Hg$_4$SSe$_2$Te (space group Pmm2) (external pressure of 2 GPa) was studied in r2SCAN+rVV10, where its calculated VBM–CBM gap equals 0.00 eV.
Within TM, Cu3BiS4 (space group P-43m) is found to have a calculated VBM–CBM gap of 0.00 eV.
Bi$_2$SSe$_2$ (space group C2/m) was studied in GW (G₀W₀@r2SCAN), where its calculated VBM–CBM gap equals 0.91 eV.
BaSr$_3$O$_8$ (space group Pmm2) was studied in DD-r2SCANH, where its calculated VBM–CBM gap equals 6.04 eV.